First-principles data

Calculations on monoclinic Pt₄SiGe₃ (space group Pm, No. 6) with PBEsol yield an E_f of -0.6 eV per atom.

Calculations on Ti substituting for Fe (site 2 of 2) in SrFe2P4O14 (space group P-1) (1 in 4) with PBE (remark: not the ground state) yield a total spin magnetic moment of the cell of 14 μ_B and a maximum site-projected spin moment of 3.779 μ_B.

Calculations on the (111) surface plane of cubic Sn₃Y (5.4-Å-thick slab) with PBEsol yield a calculated bandgap energy of 0.0 eV.

Calculations on cubic Pt₄ScCa (space group F4̄3m, No. 216) with r2SCAN yield a DOS near EF (about ±0.4 eV) of 0.640 states/eV per atom.

With MACE-MPA-0 (machine-learned potential), we obtain for monoclinic TiZrFe₂Bi₂Pb₂O₁₂ (space group C2, No. 5) (remark: not the ground state) an ω_max(Γ) of the simulation cell of 789.9 cm-1.

With PBE, we obtain for monoclinic AlGa₃O₆ (space group Cm, No. 8) (remark: doubtful: it includes the strain energy of another functional's geometry) an E_f of -2.1 eV per atom.

Calculations on cubic Li₈Se₃S (space group Pm3̄m, No. 221) with PBE yield a vL (polycrystal) of 5.298 km s⁻¹, a polycrystalline transverse sound velocity of 3.280 km s⁻¹ and a θD from the mean sound velocity of 415.1 K.

With LDA, we obtain for W substituting for Hf (site 1 of 2) in Hf4ZrC5 (space group R-3m) (25% W) a DOS near EF (about ±0.4 eV) of 0.222 states/eV per atom.

With SevenNet-0 (machine-learned potential), we obtain for monoclinic TaYSe₂S₄ (space group Pm, No. 6) (remark: doubtful: it includes the strain energy of another functional's geometry) an E_f of -0.9 eV per atom.

Calculations on orthorhombic NbTaO₅ (space group Pmm2, No. 25) with HSE06@PBE yield a calculated largest gap near EF of 3.870 eV and a calculated electronic gap between occupied and empty levels of 3.870 eV.

Calculations on the (001) surface plane of C38-type AlMnGe (5.8-Å-thick slab) with PBEsol yield an E_vac − EF of 4.7 eV.

With HSE06@PBE, we obtain for alpha-CsHF₂ a calculated largest gap near EF of 8.596 eV and a calculated electronic gap between occupied and empty levels of 8.596 eV.

Calculations on Sb(Se) (next to 3 In) in rhombohedral GaInSe₂ (space group R3m, No. 160) (7.14% Sb substitution) with LDA yield a calculated electronic gap between occupied and empty levels of 0.000 eV.

With MACE-MPA-0 (machine-learned potential), we obtain for Ga2Al2NP3 (space group Cm) a volume of 18 Å³/atom.

Calculations on Coᵢ⁰ in hexagonal Al₅Co₂ (space group P6₃/mmc, No. 194) (calculated in a cell of 28 atoms) with PBEsol yield a DOS near EF (about ±0.4 eV) of 0.389 states/eV per atom.

With r2SCAN, we obtain for CsRb3Ga4S8 (space group C2) a calculated density of 3.246 g/cm³, a mean nearest-neighbour distance of 2.601 angstrom, a lattice constant a of 11.07 angstrom, a cell length b of 11.77 angstrom, a unit cell dimension c of 7.480 angstrom and a ∠(a, c) of the conventional cell of 103.9 °.

Calculations on the (100) surface plane of tetragonal NiCo₂Si₆ (space group I4/mmm, No. 139) (5.6-Å-thick slab) with PET-OMat-S (machine-learned potential) yield a specific surface energy of 1.6 J m⁻².

With PBEsol, we obtain for the (112̄0) surface plane of alpha-MoB₂ (7.5-Å-thick slab) a DOS near EF (about ±0.2 eV) of 0.654 states/eV per atom.

With PBE, we obtain for a 2D form of orthorhombic ReMoS₄ (space group Pmma, No. 51) (number of layers: 2) an E_vac − EF of 4.4 eV.

With PBEsol, we obtain for KInTe2 (space group I4/mcm) an ω_max(Γ) of the simulation cell of 183.5 cm-1.

Calculations on orthorhombic WNbCN (space group Pmm2, No. 25) (at a (010) biaxial strain of -4.5%, indices referred to the ordered structure's axes) with PBEsol yield a DOS near EF (about ±0.4 eV) of 0.146 states/eV per atom.

With PBE, we obtain for Se substituting for Cl in Na3OCl (space group Pm-3m) (1 in 8) a total spin magnetic moment of the cell of 1 μ_B and a maximum site-projected spin moment of 0.275 μ_B.

Calculations on the (112̄0) surface plane of rhombohedral SnCdAs₂ (space group R3̄m, No. 166) (4.0-Å-thick slab) with RPBE yield an ionisation energy of 5.0 eV.

Calculations on monoclinic Ga₂NbScSb₂ (space group Pm, No. 6) with PBEsol yield a calculated bandgap energy of 0.0 eV.

With LDA, we obtain for MgBe3O4 (space group P3m1) a direction-averaged hole mass mh (harmonic mean) of 1.676 m_e.

Calculations on YScAl3N5 (space group Imm2) with PBE yield an electron effective mass m* of 0.39 m_e.

Calculations on a sheet of FeTaSe4 (space group Cm) (2 layers) with optB88-vdW (remark: doubtful) yield a DOS near EF (about ±0.2 eV) of 0.290 states/eV per atom.

Calculations on a film, in (0001) orientation, of Al (thickness of about 12 Å, with substitution of the outermost Al by Fe) with PBE yield a mean nearest-neighbour distance of 2.602 angstrom, a thickness between the outermost atoms of 8.509 angstrom and a distance from a substituted site to the nearest host atom in the film of 2.542 angstrom.

Calculations on Y(Ag)⁰ in cubic YAgCs₂F₆ (space group Fm3̄m, No. 225) (calculated in a cell of 40 atoms) with HSE06 yield a total spin magnetic moment of the cell of 0.000 μ_B and a maximum site-projected spin moment of 0.000 μ_B.

Calculations on tetragonal Pb₂Al₂ZrCa (space group I4mm, No. 107) with LDA yield a volume of 22 Å³/atom.

Calculations on Sᵢ⁰ in hexagonal Sc₂O₂S (space group P6₃/mmc, No. 194) (30-atom simulation cell, with respect to the elemental phases) with optB88-vdW (remark: doubtful: it includes the strain energy of another functional's geometry) yield a defect formation enthalpy ΔHf of 4.0 eV.

With PBEsol, we obtain for a neutral Ti vacancy (site 1 of 3) in Ti5C2N3 (space group C2/m) (30-atom cell) a DOS near EF (about ±0.4 eV) of 0.249 states/eV per atom.